ScInSi2O7 (C2) by DFT (LDA) → direction-averaged hole mass m_h (harmonic mean) 2.165 m_e, modulus of rigidity (Hill average) 69.27 GPa, E_VRH 183.5 GPa, maximum zone-centre phonon frequency ω_max of the modelled cell 1147 cm-1, energy relative to the composition-weighted average of In2Si2O7 and Sc2Si2O7 in their C2/m forms 4.261 meV atom⁻¹
rhombohedral GeSb2Se2Te2 (#160) by WC → direction-averaged hole mass m_h (harmonic mean) 0.288 m_e
hexagonal Ga2TeSe (#186), freestanding sheet, 1 layer by SCAN → direction-averaged hole mass m_h (harmonic mean) 0.195 m_e
PbSnI6 (R3) by r2SCAN+D3(BJ) → direction-averaged hole mass m_h (harmonic mean) 1.048 m_e
Na3PSe4 (P-421c) by DFT-PBE → direction-averaged hole mass m_h (harmonic mean) 0.813 m_e, modulus of rigidity (Hill average) 7.80 GPa, E_VRH 20.74 GPa, single-crystal elastic constant C11 35.42 GPa, single-crystal elastic constant C12 12.28 GPa
monoclinic BiSnSbTe4 (#12) by r2SCAN+rVV10 → direction-averaged hole mass m_h (harmonic mean) 0.150 m_e
monoclinic Al3Ga2InP6 (#8) by DFT-PBE → direction-averaged hole mass m_h (harmonic mean) 0.270 m_e, modulus of rigidity (Hill average) 45.03 GPa, E_VRH 113.0 GPa, maximum zone-centre phonon frequency ω_max of the modelled cell 418.1 cm-1, energy relative to the composition-weighted average of GaAlP2 and InAlP2 in their R3m forms -1.616 meV atom⁻¹
monoclinic GaInSe2 (#12) by PBE+D3(BJ) → direction-averaged hole mass m_h (harmonic mean) 0.265 m_e, modulus of rigidity (Hill average) 18.94 GPa, E_VRH 46.77 GPa, ν_H 0.235
CaCr2O4 (Fd-3m) by DFT-r2SCAN (remark: doubtful) → direction-averaged hole mass m_h (harmonic mean) 3.529 m_e
rhombohedral ZnMgSe2 (#160) by RPBE → direction-averaged hole mass m_h (harmonic mean) 0.340 m_e
hexagonal Mg2RbCsCl6 (#187) by DFT-PBEsol → direction-averaged hole mass m_h (harmonic mean) 2.088 m_e
spinel Y2CdSe4 (Fd-3m) by r2SCAN+rVV10 → direction-averaged hole mass m_h (harmonic mean) 0.414 m_e
Cd9Zn2HgS12 (Cm) by DFT-PBEsol → direction-averaged hole mass m_h (harmonic mean) 0.312 m_e, energy relative to the composition-weighted average of Cd3ZnS4 and Cd3HgS4 in their Cm forms -2.763 meV atom⁻¹
rhombohedral TiHf3La4O14 (#166) by DFT-PBE → direction-averaged hole mass m_h (harmonic mean) 0.715 m_e
tetragonal MnCs2H5F (#107) by DFT-PBE (remark: doubtful) → direction-averaged hole mass m_h (harmonic mean) 3.189 m_e
monoclinic BiSbSeTe2 (#12), freestanding sheet, 1 layer by BLYP+D3(BJ) (remark: doubtful) → direction-averaged hole mass m_h (harmonic mean) 0.276 m_e
trigonal dipotassium oxide (K2O) (#147) by PBE+D3(BJ) → direction-averaged hole mass m_h (harmonic mean) 3.314 m_e
Na2TaNbO6 (R3) by DFT-PBE (remark: doubtful) → direction-averaged hole mass m_h (harmonic mean) 2.618 m_e
orthorhombic MoWSe4 (#51), freestanding sheet, 2 layers by PBE+D3(BJ) → direction-averaged hole mass m_h (harmonic mean) 1.270 m_e
BiSbSTe2 (R3m), sheet, 1 layer by LDA+SOC → direction-averaged hole mass m_h (harmonic mean) 0.237 m_e
rhombohedral Cd2GeSiO6 (#146) by DFT (LDA) (remark: doubtful) → direction-averaged hole mass m_h (harmonic mean) 2.151 m_e
trigonal Sn2GeSeTe2 (#156) by DFT-PBEsol (remark: doubtful) → direction-averaged hole mass m_h (harmonic mean) 0.177 m_e
orthorhombic CdMgCa2F8 (#25) by DFT-r2SCAN (remark: doubtful) → direction-averaged hole mass m_h (harmonic mean) 3.211 m_e
triclinic La8O4Se3S5 (#1) by DFT-PBEsol (remark: doubtful) → direction-averaged hole mass m_h (harmonic mean) 0.797 m_e